When C16H6S6 (C2/c) (at 6 GPa) is calculated with DFT (LDA), the harmonic average of the effective mass of holes over crystal directions is 0.840 m_e. We ran HSE06+D3 on C10H14O4Pt (P-1) (-0.8% biaxial strain parallel to (001)) (remark: doubtful) and found that its harmonic average of the effective mass of holes over crystal directions is 2.085 m_e. When Pb4SnSe2Te3 (Imm2) (+3% biaxial strain parallel to (010)) is calculated with DFT-r2SCAN, the harmonic average of the effective mass of holes over crystal directions is 0.175 m_e, the E(ε) − E(0) is 12.36 meV per atom and the mean in-plane normal stress in the tension-positive convention is 1.948 GPa. When SrMg3PbN4 (Cm) (uniaxially strained by +3% along [001], zero transverse strain) is calculated with DFT-r2SCAN (remark: doubtful), the harmonic average of the effective mass of holes over crystal directions is 1.202 m_e. We ran TASK on CAuClSe (Cmcm) (-1.5% biaxial strain in the (010) plane, other dimensions held) and found that its harmonic average of the effective mass of holes over crystal directions is 1.274 m_e. When Pb5S2SeTe2 (I4mm) (+2.4% biaxial strain parallel to (110)) is calculated with LAK (remark: doubtful), the harmonic average of the effective mass of holes over crystal directions is 0.410 m_e. When α-mercury sulfide is calculated with vdW-DF, the harmonic average of the effective mass of holes over crystal directions is 1.524 m_e. We ran DFT (LDA) on Ag3AsO3 (R3c) (+1.5% biaxial strain in the (0001) plane) and found that its harmonic average of the effective mass of holes over crystal directions is 1.222 m_e, its E(ε) − E(0) is 2.212 meV per atom and its mean in-plane normal stress in the tension-positive convention is 1.705 GPa. When InGa4AlP6 (Pmm2) (uniaxially strained by +3% along [001], zero transverse strain) is calculated with DFT-PBEsol, the harmonic average of the effective mass of holes over crystal directions is 0.224 m_e, the E(ε) − E(0) is 6.999 meV per atom and the σ_uniaxial (tensile > 0) is 3.669 GPa. We ran rev-vdW-DF2 on a sheet of Ge2SeTe and found that its harmonic average of the effective mass of holes over crystal directions is 0.118 m_e. We ran DFT (LDA) on GeP2O6F2 (P-3) (on the lattice of SnP2O6F2) (remark: doubtful) and found that its harmonic average of the effective mass of holes over crystal directions is 3.123 m_e. When C8H6BrN3O2 (P-1) (-2.4% biaxial strain parallel to (001)) is calculated with r2SCAN+D3(BJ) (remark: doubtful), the harmonic average of the effective mass of holes over crystal directions is 3.067 m_e. When Ba4Si2N4Br2ICl (P1) (in the Ba4C2N4Br2ICl lattice) is calculated with DFT-PBEsol (remark: doubtful), the harmonic average of the effective mass of holes over crystal directions is 3.412 m_e. We ran rev-vdW-DF2 on SO3 (P21/c) and found that its harmonic average of the effective mass of holes over crystal directions is 3.536 m_e and its median optical transition energy E_med is 10.13 eV. When C18H10Cl2O2Se2 (P-1) is calculated with HSE06+D3 (remark: doubtful), the harmonic average of the effective mass of holes over crystal directions is 5.952 m_e. When BeZnGe2N4 (Aem2) is calculated with MGGAC (remark: doubtful), the harmonic average of the effective mass of holes over crystal directions is 1.033 m_e.